Relaxed structures from a DFT study of interstitial B at the Si core of the basal 90° Shockley partial in SiC (P63mc)

They can include metastable forms and reference structures, such as a clean host or a free molecule. Learned potentials proposed many of the starting structures, and made any amorphous part.

The defect in the dipole's cell (BC448Si448, net moment 1 μB), relaxed in r2SCAN:
897
Lattice="19.5527 -20.1928 -1.5565 17.7566 20.1928 1.5522 0 0 12.3107" pbc="T T T"
Si 8.973 -2.386 -0.185
C 8.889 -5.504 -0.065
C 17.591 -17.964 -0.001
Si 19.378 -17.341 0
C 19.46 -15.448 -0.005
Si 15.946 -14.791 -0.006
Si 21.248 -14.823 -0.008
C 15.974 -12.902 -0.009
C 21.286 -12.921 -0.011
Si 14.211 -12.269 -0.011
Si 19.515 -12.287 -0.01
Si 24.854 -12.31 -0.019
C 14.207 -10.397 -0.014
C 19.521 -10.396 -0.011
C 24.866 -10.398 -0.014
Si 12.43 -9.788 -0.018
Si 17.743 -9.764 -0.011
Si 23.085 -9.755 -0.012
Si 28.433 -9.76 -0.017
C 12.411 -7.915 -0.022
C 17.719 -7.873 -0.011
C 23.077 -7.843 -0.009
C 28.441 -7.829 -0.012
Si 8.883 -7.353 -0.039
Si 14.17 -7.281 -0.014
Si 19.488 -7.242 -0.009
Si 24.86 -7.196 -0.009
Si 30.234 -7.204 -0.016
C 14.128 -5.405 -0.01
C 19.433 -5.352 -0.007
C 24.833 -5.281 -0.005
C 30.26 -5.286 -0.017
Si 10.643 -4.887 -0.02
Si 5.409 -4.814 -0.022
Si 15.872 -4.748 -0.006
Si 21.197 -4.709 -0.008
Si 32.086 -4.693 -0.004
Si 26.621 -4.605 0.012
C 10.651 -3.056 -0.009
C 5.491 -2.927 -0.018
C 15.771 -2.857 0.002
C 21.078 -2.816 -0.008
C 32.174 -2.794 0.001
C 26.574 -2.637 0.047
Si 13.986 -2.254 0.003
Si 3.791 -2.239 0.014
Si 19.26 -2.2 -0.003
Si 24.651 -2.115 0.005
Si 30.396 -2.108 0.003
C 13.782 -0.366 0.028
C 19.041 -0.316 0.004
C 36.012 -0.303 0.009
Si 32.553 0.363 0.034
C 4.057 -0.346 0.077
C 30.775 -0.241 0.06
Si 5.934 0.243 0.126
Si 11.989 0.229 0.071
B 27.076 0.047 1.137
Si 9.405 0.204 1.203
C 8.071 -3.028 1.363
C 8.968 2.096 1.414
C 20.239 -17.98 1.542
C 22.124 -15.466 1.533
C 16.814 -15.429 1.533
Si 23.923 -14.851 1.524
Si 18.591 -14.806 1.532
C 13.33 -12.877 1.527
C 18.627 -12.911 1.529
C 23.955 -12.939 1.522
Si 16.861 -12.278 1.528
Si 22.18 -12.295 1.527
C 11.55 -10.408 1.521
C 16.861 -10.396 1.527
C 22.191 -10.395 1.527
C 27.54 -10.408 1.522
Si 9.773 -9.807 1.515
Si 15.086 -9.773 1.526
Si 20.409 -9.762 1.529
Si 25.761 -9.755 1.525
C 9.764 -7.942 1.506
C 15.062 -7.891 1.524
C 20.39 -7.863 1.529
C 25.762 -7.831 1.529
Si 11.529 -7.324 1.522
Si 16.823 -7.256 1.528
Si 22.166 -7.227 1.53
Si 27.547 -7.185 1.529
C 6.256 -5.457 1.515
C 11.507 -5.463 1.527
C 16.77 -5.371 1.532
C 22.117 -5.332 1.531
C 27.553 -5.257 1.537
Si 8.029 -4.877 1.456
Si 13.24 -4.786 1.529
Si 18.524 -4.727 1.532
Si 23.89 -4.677 1.531
Si 29.386 -4.655 1.537
C 2.89 -2.872 1.545
C 13.165 -2.896 1.541
C 18.408 -2.835 1.536
C 23.776 -2.783 1.53
C 29.457 -2.753 1.548
Si 6.372 -2.359 1.528
Si 11.394 -2.31 1.526
Si 16.607 -2.217 1.543
Si 21.935 -2.179 1.531
Si 33.128 -2.173 1.548
C 21.694 -0.298 1.528
Si 19.893 0.325 1.537
Si 25.147 0.435 1.488
C 14.381 2.178 1.55
C 19.729 2.218 1.537
C 24.967 2.31 1.525
Si 5.184 2.796 1.547
Si 10.753 2.758 1.516
Si 16.154 2.821 1.544
Si 21.476 2.858 1.532
Si 26.71 2.914 1.537
C 5.251 4.697 1.538
C 10.689 4.66 1.531
C 16.068 4.712 1.54
C 21.4 4.744 1.534
C 26.686 4.799 1.538
C 31.929 4.786 1.546
Si 7.058 5.308 1.51
Si 12.47 5.316 1.538
Si 17.839 5.354 1.538
Si 23.153 5.391 1.532
Si 28.432 5.457 1.541
C 7.079 7.23 1.527
C 12.444 7.228 1.54
C 17.799 7.25 1.538
C 23.121 7.273 1.533
C 28.427 7.322 1.538
Si 10.655 7.855 1.537
Si 16.014 7.87 1.54
Si 21.345 7.882 1.535
Si 26.653 7.914 1.533
C 10.658 9.774 1.542
C 16.008 9.765 1.543
C 21.331 9.761 1.537
C 26.645 9.775 1.529
Si 14.23 10.403 1.544
Si 19.56 10.393 1.541
Si 24.869 10.381 1.532
C 24.866 12.249 1.531
C 14.251 12.31 1.548
C 19.573 12.285 1.544
Si 16.041 12.929 1.548
Si 21.348 12.896 1.541
C 21.39 14.779 1.544
Si 27.647 -2.135 1.635
C 11.153 -0.421 1.592
C 1.348 -0.317 1.56
C 16.387 -0.332 1.561
C 33.404 -0.282 1.555
Si 3.155 0.302 1.573
Si 14.567 0.285 1.584
Si 35.187 0.336 1.554
Si 29.972 0.397 1.604
C 3.356 2.194 1.556
C 30.085 2.302 1.553
Si 31.868 2.9 1.553
C 16.096 14.823 1.553
Si 17.893 15.449 1.553
C 18.006 17.346 1.561
Si 16.257 17.994 1.563
C 6.745 -0.523 1.761
C 28.244 -0.289 1.998
C 8.276 -0.527 2.473
Si 8.807 -2.358 2.906
Si 8.882 -7.34 3.041
C 8.877 -5.48 3.018
Si 10.617 -4.831 3.048
C 24.342 -0.258 3.041
Si 7.943 2.719 2.973
C 7.956 4.642 3.027
C 17.584 -17.962 3.078
Si 19.374 -17.34 3.078
C 19.458 -15.447 3.072
Si 15.959 -14.776 3.072
Si 21.245 -14.822 3.07
C 15.982 -12.893 3.069
C 21.284 -12.921 3.066
Si 14.212 -12.273 3.067
Si 19.513 -12.287 3.068
Si 24.856 -12.313 3.059
C 14.208 -10.401 3.065
C 19.521 -10.396 3.068
C 24.867 -10.4 3.063
Si 12.433 -9.793 3.06
Si 17.742 -9.766 3.067
Si 23.084 -9.759 3.066
Si 28.433 -9.76 3.062
C 12.417 -7.925 3.056
C 17.718 -7.874 3.067
C 23.073 -7.849 3.068
C 28.442 -7.829 3.069
Si 14.172 -7.282 3.062
Si 19.487 -7.242 3.069
Si 24.854 -7.205 3.068
Si 30.235 -7.204 3.077
C 14.131 -5.406 3.063
C 19.432 -5.353 3.071
C 24.823 -5.298 3.069
C 30.262 -5.285 3.088
Si 5.409 -4.819 3.065
Si 15.871 -4.746 3.07
Si 21.197 -4.71 3.071
Si 32.089 -4.693 3.081
Si 26.61 -4.636 3.074
C 5.496 -2.941 3.074
C 10.574 -2.936 3.056
C 15.766 -2.854 3.078
C 21.078 -2.817 3.072
C 32.183 -2.796 3.094
C 26.547 -2.715 3.075
Si 3.785 -2.249 3.084
Si 13.976 -2.247 3.085
Si 19.261 -2.2 3.075
Si 24.655 -2.13 3.057
Si 30.412 -2.095 3.099
C 3.972 -0.35 3.117
C 13.695 -0.366 3.14
C 19.05 -0.316 3.075
C 36.022 -0.303 3.1
C 30.843 -0.23 3.1
Si 0.516 0.321 3.108
Si 17.247 0.31 3.086
Si 22.534 0.347 3.06
Si 32.589 0.367 3.095
C 6.07 2.131 3.071
C 11.662 2.12 3.086
C 17.071 2.204 3.08
C 22.364 2.238 3.069
C 32.723 2.262 3.089
C 27.56 2.354 3.132
Si 2.493 2.831 3.099
Si 13.453 2.783 3.089
Si 18.828 2.84 3.074
Si 24.095 2.899 3.069
Si 34.497 2.875 3.087
Si 29.295 3.004 3.095
C 13.377 4.682 3.079
C 18.742 4.728 3.074
C 24.042 4.778 3.071
C 29.309 4.855 3.079
Si 9.76 5.28 3.065
Si 15.158 5.335 3.08
Si 20.503 5.369 3.071
Si 25.793 5.428 3.066
Si 31.078 5.442 3.083
C 9.759 7.209 3.075
C 15.123 7.239 3.08
C 20.464 7.258 3.073
C 25.774 7.3 3.068
Si 7.979 7.863 3.069
Si 13.334 7.861 3.081
Si 18.685 7.876 3.076
Si 23.998 7.897 3.069
Si 29.313 7.922 3.076
C 13.333 9.768 3.083
C 18.673 9.763 3.079
C 23.985 9.765 3.071
Si 11.554 10.42 3.082
Si 16.9 10.398 3.082
Si 22.213 10.387 3.075
C 11.569 12.345 3.086
C 16.919 12.297 3.086
C 22.218 12.268 3.078
Si 18.701 12.916 3.084
Si 23.99 12.867 3.07
Si 13.368 12.951 3.088
C 18.754 14.806 3.089
C 13.413 14.851 3.093
Si 20.54 15.426 3.086
Si 15.225 15.466 3.094
C 15.336 17.363 3.101
Si 18.914 17.978 3.101
Si 5.766 0.24 3.15
Si 11.818 0.22 3.188
Si 27.926 0.564 3.581
Si 8.339 0.213 4.295
C 8.057 -3.007 4.496
C 8.796 2.082 4.504
C 20.233 -17.979 4.618
Si 22.04 -17.36 4.617
C 22.122 -15.465 4.608
C 16.81 -15.432 4.612
Si 23.921 -14.85 4.599
Si 18.588 -14.808 4.612
C 13.326 -12.883 4.606
C 18.626 -12.912 4.608
C 23.955 -12.939 4.598
Si 16.859 -12.279 4.609
Si 22.18 -12.297 4.604
C 11.551 -10.407 4.598
C 16.86 -10.396 4.607
C 22.191 -10.397 4.605
C 27.54 -10.411 4.598
Si 9.773 -9.807 4.589
Si 15.085 -9.773 4.604
Si 20.409 -9.762 4.607
Si 25.76 -9.757 4.603
C 9.765 -7.944 4.579
C 15.061 -7.89 4.603
C 20.39 -7.862 4.607
C 25.76 -7.834 4.607
Si 11.528 -7.322 4.586
Si 16.822 -7.256 4.606
Si 22.166 -7.227 4.608
Si 27.544 -7.185 4.61
C 6.257 -5.463 4.596
C 11.506 -5.457 4.581
C 16.769 -5.371 4.609
C 22.119 -5.331 4.609
C 27.534 -5.254 4.618
Si 8.02 -4.869 4.555
Si 13.246 -4.797 4.603
Si 18.522 -4.727 4.61
Si 23.896 -4.677 4.611
Si 29.338 -4.604 4.615
C 2.892 -2.866 4.626
C 13.18 -2.917 4.613
C 18.406 -2.835 4.612
C 23.797 -2.777 4.61
C 29.335 -2.624 4.621
Si 11.413 -2.364 4.626
Si 6.376 -2.3 4.61
Si 16.607 -2.217 4.616
Si 21.942 -2.176 4.61
Si 33.135 -2.172 4.626
Si 27.37 -2.079 4.649
C 16.399 -0.332 4.621
C 21.692 -0.296 4.6
C 33.386 -0.28 4.643
Si 14.592 0.287 4.639
Si 19.889 0.325 4.611
Si 35.174 0.338 4.638
Si 25.085 0.382 4.612
Si 30.012 0.557 4.571
C 3.371 2.188 4.641
C 14.397 2.181 4.622
C 19.723 2.218 4.612
C 24.962 2.282 4.614
C 30.169 2.41 4.63
Si 10.684 2.685 4.599
Si 5.204 2.782 4.632
Si 16.161 2.824 4.618
Si 21.468 2.859 4.606
Si 31.913 2.948 4.629
Si 26.669 2.991 4.623
C 10.656 4.62 4.61
C 5.258 4.687 4.618
C 16.073 4.714 4.616
C 21.396 4.746 4.608
C 26.664 4.845 4.617
C 31.952 4.818 4.622
Si 7.065 5.294 4.589
Si 12.453 5.296 4.615
Si 17.842 5.355 4.614
Si 23.145 5.407 4.601
Si 28.429 5.455 4.621
C 7.082 7.222 4.604
C 12.437 7.217 4.617
C 17.8 7.25 4.615
C 23.118 7.284 4.606
C 28.428 7.321 4.617
Si 10.654 7.855 4.614
Si 16.015 7.87 4.617
Si 21.342 7.886 4.611
Si 26.652 7.915 4.607
C 10.658 9.774 4.619
C 16.008 9.765 4.62
C 21.329 9.764 4.614
C 26.644 9.775 4.604
Si 14.231 10.404 4.621
Si 19.558 10.394 4.618
Si 24.869 10.384 4.609
C 14.252 12.311 4.626
C 19.571 12.285 4.622
C 24.867 12.254 4.608
Si 16.042 12.929 4.626
Si 21.347 12.896 4.619
C 16.097 14.823 4.631
C 21.389 14.778 4.622
Si 17.894 15.449 4.63
C 18.009 17.347 4.64
Si 16.261 17.994 4.643
C 6.594 -0.403 4.691
C 1.362 -0.318 4.658
C 26.831 -0.265 4.746
Si 3.182 0.297 4.677
C 11.023 -0.534 4.837
C 9.482 -0.555 5.514
Si 8.973 -2.386 5.971
Si 15.942 -14.794 6.149
Si 21.246 -14.825 6.148
C 15.972 -12.904 6.146
C 21.285 -12.922 6.145
Si 14.207 -12.274 6.144
Si 19.514 -12.288 6.146
Si 24.854 -12.311 6.137
C 14.205 -10.4 6.142
C 19.521 -10.397 6.145
C 24.865 -10.401 6.141
Si 12.43 -9.788 6.137
Si 17.742 -9.765 6.145
Si 23.083 -9.759 6.144
Si 28.434 -9.764 6.139
C 12.411 -7.915 6.133
C 17.718 -7.873 6.145
C 23.073 -7.85 6.146
C 28.443 -7.836 6.143
Si 8.883 -7.354 6.116
Si 14.17 -7.281 6.142
Si 19.487 -7.242 6.146
Si 24.855 -7.206 6.146
Si 30.234 -7.206 6.14
C 8.889 -5.504 6.091
C 14.128 -5.405 6.146
C 19.431 -5.353 6.148
C 30.26 -5.288 6.139
Si 10.643 -4.887 6.135
Si 5.409 -4.814 6.134
Si 15.872 -4.748 6.149
Si 21.194 -4.71 6.147
Si 32.082 -4.689 6.15
C 10.652 -3.056 6.146
C 5.491 -2.927 6.138
C 21.072 -2.817 6.145
Si 19.256 -2.199 6.15
Si 30.385 -2.102 6.147
C 30.704 -0.217 6.146
C 11.689 2.122 6.142
C 22.345 2.243 6.145
Si 7.954 2.723 6.092
Si 24.061 2.936 6.131
C 7.96 4.645 6.127
C 24.027 4.807 6.135
Si 9.761 5.283 6.145
Si 20.502 5.37 6.149
Si 25.776 5.461 6.143
C 25.768 7.322 6.146
Si 7.979 7.862 6.146
Si 23.992 7.905 6.146
C 23.982 9.771 6.148
Si 23.991 12.864 6.149
C 17.58 -17.965 6.157
Si 19.372 -17.343 6.157
C 19.457 -15.45 6.151
C 24.824 -5.298 6.151
Si 26.612 -4.635 6.173
C 15.771 -2.857 6.156
C 32.167 -2.786 6.151
C 26.553 -2.711 6.213
Si 13.987 -2.253 6.158
Si 3.791 -2.239 6.17
Si 24.636 -2.123 6.174
C 13.783 -0.366 6.183
C 4.058 -0.347 6.234
C 19.037 -0.315 6.151
C 24.27 -0.262 6.159
C 36.003 -0.302 6.181
Si 11.99 0.229 6.226
Si 0.498 0.323 6.185
Si 17.232 0.31 6.164
Si 22.5 0.347 6.153
Si 32.52 0.372 6.159
C 6.101 2.14 6.187
C 17.066 2.204 6.159
C 32.714 2.26 6.168
C 27.521 2.388 6.163
Si 13.466 2.795 6.152
Si 18.824 2.84 6.153
Si 34.491 2.871 6.17
Si 29.281 2.97 6.164
C 13.383 4.689 6.154
C 18.741 4.728 6.152
C 29.299 4.836 6.162
Si 15.162 5.338 6.154
Si 31.07 5.433 6.16
C 9.76 7.211 6.152
C 15.125 7.24 6.156
C 20.465 7.26 6.151
Si 13.336 7.86 6.155
Si 18.685 7.876 6.154
Si 29.313 7.924 6.154
C 13.335 9.766 6.158
C 18.673 9.764 6.157
Si 11.556 10.415 6.159
Si 16.899 10.398 6.16
Si 22.21 10.389 6.153
C 11.575 12.333 6.164
C 16.919 12.297 6.165
C 22.216 12.269 6.156
Si 13.37 12.949 6.166
Si 18.7 12.917 6.163
C 13.418 14.849 6.173
C 18.754 14.808 6.168
Si 20.54 15.429 6.165
Si 15.227 15.466 6.172
C 15.339 17.363 6.18
Si 18.915 17.979 6.183
Si 5.934 0.243 6.282
Si 27.2 0.568 6.345
Si 9.405 0.204 7.358
C 8.072 -3.028 7.518
Si 8.029 -4.877 7.611
C 28.183 -0.263 7.649
C 8.969 2.095 7.57
C 20.235 -17.981 7.697
C 22.122 -15.467 7.689
C 16.807 -15.434 7.688
Si 23.922 -14.852 7.68
Si 18.586 -14.809 7.687
C 13.326 -12.886 7.683
C 18.624 -12.913 7.685
C 23.955 -12.94 7.678
Si 16.858 -12.281 7.684
Si 22.18 -12.297 7.683
C 11.55 -10.407 7.677
C 16.86 -10.398 7.682
C 22.19 -10.397 7.683
C 27.541 -10.41 7.678
Si 9.773 -9.807 7.672
Si 15.085 -9.774 7.68
Si 20.408 -9.763 7.684
Si 25.76 -9.758 7.68
C 9.764 -7.942 7.662
C 15.062 -7.892 7.679
C 20.388 -7.864 7.685
C 25.761 -7.837 7.684
Si 11.529 -7.324 7.678
Si 16.823 -7.256 7.684
Si 22.163 -7.229 7.685
Si 27.549 -7.195 7.685
C 6.257 -5.457 7.67
C 11.508 -5.463 7.683
C 16.77 -5.371 7.687
C 22.111 -5.336 7.686
C 27.556 -5.28 7.69
Si 13.24 -4.786 7.684
Si 18.523 -4.726 7.688
Si 23.883 -4.684 7.686
Si 29.382 -4.659 7.692
C 2.889 -2.872 7.701
C 13.166 -2.896 7.697
C 18.408 -2.833 7.692
C 23.756 -2.795 7.684
C 29.45 -2.759 7.698
Si 6.373 -2.359 7.683
Si 11.395 -2.31 7.681
Si 16.606 -2.216 7.698
Si 21.923 -2.176 7.685
Si 33.107 -2.171 7.703
Si 27.649 -2.118 7.689
C 11.154 -0.421 7.748
C 1.347 -0.318 7.719
C 16.387 -0.33 7.715
C 21.653 -0.297 7.679
C 33.324 -0.277 7.718
Si 3.154 0.302 7.73
Si 14.568 0.285 7.739
Si 19.873 0.326 7.689
Si 35.146 0.338 7.715
Si 29.912 0.406 7.705
Si 25.101 0.557 7.668
C 3.356 2.193 7.712
C 14.382 2.178 7.705
C 19.718 2.22 7.691
C 30.088 2.29 7.7
C 24.906 2.411 7.679
Si 5.184 2.796 7.703
Si 10.753 2.757 7.671
Si 16.154 2.821 7.699
Si 21.463 2.863 7.686
Si 31.862 2.896 7.703
Si 26.645 3.048 7.679
C 5.251 4.697 7.693
C 10.689 4.66 7.686
C 16.069 4.712 7.695
C 21.395 4.749 7.688
C 31.924 4.781 7.7
C 26.66 4.885 7.685
Si 7.058 5.308 7.665
Si 12.471 5.316 7.694
Si 17.84 5.354 7.693
Si 23.144 5.406 7.686
Si 28.43 5.465 7.695
C 7.079 7.229 7.682
C 12.445 7.227 7.695
C 17.8 7.25 7.694
C 23.118 7.285 7.687
C 28.429 7.328 7.693
Si 10.656 7.854 7.693
Si 16.014 7.869 7.696
Si 21.341 7.886 7.69
Si 26.651 7.921 7.687
C 10.659 9.772 7.697
C 16.008 9.765 7.698
C 21.328 9.764 7.692
C 26.645 9.78 7.684
Si 14.23 10.403 7.7
Si 19.558 10.395 7.696
Si 24.866 10.383 7.688
C 14.251 12.311 7.705
C 19.572 12.286 7.7
C 24.865 12.25 7.686
Si 16.041 12.93 7.705
Si 21.347 12.898 7.696
C 16.095 14.825 7.711
C 21.39 14.78 7.7
Si 17.892 15.45 7.709
C 18.004 17.347 7.719
Si 16.254 17.995 7.721
C 6.746 -0.523 7.917
C 8.277 -0.527 8.628
Si 27.175 0.576 8.925
Si 8.808 -2.358 9.061
Si 7.943 2.719 9.129
C 17.576 -17.964 9.232
Si 19.369 -17.341 9.232
C 19.455 -15.448 9.227
Si 15.952 -14.782 9.227
Si 21.244 -14.823 9.225
C 15.979 -12.897 9.224
C 21.284 -12.921 9.222
Si 14.211 -12.274 9.221
Si 19.512 -12.288 9.224
Si 24.856 -12.313 9.214
C 14.208 -10.402 9.219
C 19.52 -10.397 9.223
C 24.867 -10.401 9.22
Si 12.433 -9.793 9.216
Si 17.742 -9.766 9.222
Si 23.084 -9.759 9.222
Si 28.433 -9.761 9.219
C 12.418 -7.925 9.212
C 17.718 -7.874 9.223
C 23.074 -7.849 9.223
C 28.441 -7.832 9.227
Si 8.882 -7.34 9.197
Si 14.172 -7.282 9.217
Si 19.487 -7.242 9.224
Si 24.855 -7.204 9.222
Si 30.233 -7.205 9.233
C 8.878 -5.48 9.174
C 14.131 -5.406 9.219
C 19.431 -5.353 9.227
C 24.824 -5.297 9.221
C 30.258 -5.287 9.245
Si 5.409 -4.819 9.22
Si 10.617 -4.831 9.203
Si 15.872 -4.746 9.226
Si 21.196 -4.709 9.226
Si 32.08 -4.688 9.236
Si 26.612 -4.631 9.206
C 5.496 -2.941 9.23
C 10.574 -2.936 9.211
C 15.767 -2.853 9.234
C 21.074 -2.816 9.229
C 32.162 -2.785 9.249
C 26.551 -2.712 9.173
Si 3.786 -2.249 9.24
Si 13.977 -2.247 9.241
Si 19.258 -2.198 9.232
Si 24.634 -2.117 9.192
C 19.041 -0.314 9.234
C 24.246 -0.258 9.174
C 36.003 -0.302 9.25
Si 17.243 0.311 9.244
Si 22.486 0.348 9.208
C 6.07 2.131 9.226
C 11.662 2.12 9.242
C 17.069 2.204 9.237
C 22.341 2.245 9.226
C 32.702 2.258 9.245
C 27.513 2.388 9.193
Si 13.453 2.783 9.245
Si 18.825 2.842 9.232
Si 24.058 2.937 9.229
Si 34.483 2.869 9.244
Si 29.274 2.96 9.232
C 7.956 4.642 9.182
C 13.378 4.682 9.235
C 18.742 4.729 9.232
C 24.026 4.807 9.235
C 29.298 4.829 9.232
Si 9.76 5.279 9.22
Si 15.158 5.335 9.235
Si 20.503 5.371 9.23
Si 31.068 5.43 9.238
Si 25.774 5.464 9.227
C 9.759 7.208 9.23
C 15.123 7.239 9.235
C 20.465 7.26 9.23
C 25.767 7.324 9.227
Si 7.979 7.862 9.225
Si 13.334 7.861 9.236
Si 18.685 7.877 9.233
Si 23.991 7.905 9.229
Si 29.313 7.924 9.232
C 13.333 9.768 9.239
C 18.673 9.764 9.235
C 23.982 9.771 9.228
Si 11.554 10.419 9.237
Si 16.9 10.399 9.237
Si 22.21 10.39 9.231
C 11.568 12.345 9.242
C 16.919 12.297 9.242
C 22.216 12.27 9.234
Si 18.7 12.917 9.24
Si 23.99 12.867 9.226
Si 13.366 12.953 9.244
C 18.754 14.807 9.245
C 13.409 14.855 9.249
Si 20.539 15.426 9.242
Si 15.22 15.47 9.249
Si 30.377 -2.104 9.257
C 3.974 -0.351 9.272
C 13.696 -0.365 9.296
C 30.657 -0.215 9.297
Si 5.767 0.24 9.305
Si 11.819 0.22 9.343
Si 0.506 0.321 9.26
Si 32.492 0.373 9.268
Si 2.49 2.83 9.254
C 15.322 17.37 9.257
Si 18.912 17.979 9.258
Si 8.34 0.213 10.45
C 26.805 -0.251 10.489
Si 9.774 -9.808 10.746
C 9.765 -7.945 10.735
Si 11.528 -7.322 10.742
C 11.506 -5.457 10.736
Si 8.02 -4.869 10.71
C 8.057 -3.007 10.651
Si 27.368 -2.051 10.734
Si 25.063 0.382 10.709
C 8.797 2.082 10.66
C 24.957 2.285 10.745
Si 26.659 3.003 10.733
Si 7.065 5.294 10.744
C 20.234 -17.978 10.77
C 22.122 -15.464 10.762
C 16.81 -15.432 10.767
Si 18.588 -14.808 10.767
Si 23.922 -14.85 10.754
C 13.33 -12.878 10.762
C 18.625 -12.912 10.764
C 23.955 -12.939 10.754
Si 16.859 -12.28 10.763
Si 22.18 -12.296 10.76
C 11.551 -10.41 10.754
C 16.86 -10.397 10.762
C 22.191 -10.395 10.761
C 27.539 -10.41 10.755
Si 15.085 -9.773 10.758
Si 20.409 -9.761 10.762
Si 25.761 -9.754 10.758
C 15.061 -7.889 10.758
C 20.391 -7.861 10.763
C 25.76 -7.83 10.762
Si 16.822 -7.255 10.761
Si 22.168 -7.224 10.762
Si 27.542 -7.177 10.764
C 6.257 -5.464 10.752
C 16.769 -5.371 10.764
C 22.122 -5.328 10.764
C 27.531 -5.238 10.768
Si 13.246 -4.797 10.758
Si 18.523 -4.727 10.766
Si 23.899 -4.671 10.761
Si 29.335 -4.601 10.77
C 2.892 -2.866 10.78
C 13.18 -2.917 10.769
C 18.407 -2.835 10.77
C 23.802 -2.773 10.76
C 29.331 -2.623 10.778
Si 11.414 -2.364 10.781
Si 6.377 -2.3 10.765
Si 16.608 -2.217 10.773
Si 21.941 -2.173 10.763
Si 33.124 -2.173 10.78
C 6.595 -0.403 10.846
C 1.363 -0.318 10.806
C 16.4 -0.331 10.781
C 21.676 -0.295 10.764
C 33.353 -0.28 10.788
Si 3.182 0.297 10.829
Si 14.592 0.287 10.796
Si 19.882 0.326 10.773
Si 35.157 0.338 10.785
C 3.371 2.188 10.795
C 14.397 2.181 10.778
C 19.72 2.219 10.773
C 30.143 2.384 10.782
Si 10.684 2.685 10.755
Si 5.204 2.782 10.786
Si 16.161 2.824 10.775
Si 21.465 2.861 10.768
Si 31.895 2.935 10.783
C 10.656 4.62 10.766
C 5.258 4.687 10.773
C 16.073 4.714 10.773
C 21.396 4.747 10.769
C 31.943 4.808 10.779
C 26.66 4.853 10.753
Si 12.453 5.296 10.771
Si 17.842 5.355 10.771
Si 23.146 5.407 10.772
Si 28.43 5.453 10.77
C 7.082 7.222 10.76
C 12.437 7.216 10.772
C 17.801 7.251 10.771
C 23.118 7.284 10.77
C 28.429 7.319 10.769
Si 10.654 7.855 10.77
Si 16.015 7.87 10.773
Si 21.342 7.886 10.77
Si 26.652 7.913 10.769
C 10.658 9.773 10.774
C 16.008 9.765 10.775
C 21.329 9.764 10.77
C 26.644 9.774 10.764
Si 14.231 10.405 10.776
Si 19.558 10.394 10.774
Si 24.869 10.383 10.766
C 14.252 12.312 10.78
C 19.572 12.285 10.778
C 24.867 12.254 10.764
Si 16.041 12.931 10.781
Si 21.347 12.896 10.775
C 16.095 14.826 10.785
C 21.389 14.777 10.778
Si 17.892 15.451 10.786
C 18.003 17.349 10.795
Si 16.252 17.995 10.797
Si 29.947 0.533 10.898
C 11.023 -0.534 10.992
C 9.482 -0.555 11.669
Si 27.771 0.606 11.747
C 27.551 2.415 12.238
Si 7.954 2.723 12.247
C 24.305 -0.255 12.281
Si 0.502 0.322 12.332
Si 17.234 0.31 12.325
Si 22.517 0.348 12.295
C 6.101 2.14 12.342
C 11.689 2.122 12.298
C 17.067 2.203 12.317
C 22.361 2.24 12.302
C 32.71 2.256 12.326
Si 2.488 2.833 12.328
Si 13.465 2.795 12.308
Si 18.825 2.839 12.312
Si 24.093 2.901 12.295
Si 34.489 2.87 12.326
Si 29.294 3.004 12.312
C 7.96 4.645 12.282
C 13.383 4.689 12.31
C 18.742 4.728 12.31
C 24.041 4.779 12.302
C 29.311 4.856 12.317
Si 9.761 5.283 12.3
Si 15.161 5.338 12.31
Si 20.503 5.369 12.308
Si 25.794 5.425 12.312
Si 31.078 5.442 12.317
C 9.76 7.211 12.307
C 15.124 7.24 12.311
C 20.464 7.258 12.308
C 25.775 7.298 12.309
Si 7.979 7.863 12.302
Si 13.335 7.86 12.31
Si 18.684 7.876 12.311
Si 23.998 7.896 12.307
Si 29.313 7.92 12.31
C 13.334 9.766 12.313
C 18.673 9.763 12.313
C 23.986 9.765 12.305
Si 11.556 10.415 12.314
Si 16.9 10.398 12.315
Si 22.213 10.386 12.309
C 11.574 12.333 12.32
C 16.919 12.297 12.319
C 22.218 12.267 12.311
Si 13.369 12.95 12.32
Si 18.701 12.917 12.318
Si 23.991 12.864 12.305
C 18.754 14.808 12.322
C 13.416 14.85 12.325
Si 20.54 15.429 12.32
Si 15.224 15.467 12.327
C 15.332 17.366 12.334
Si 18.914 17.979 12.337
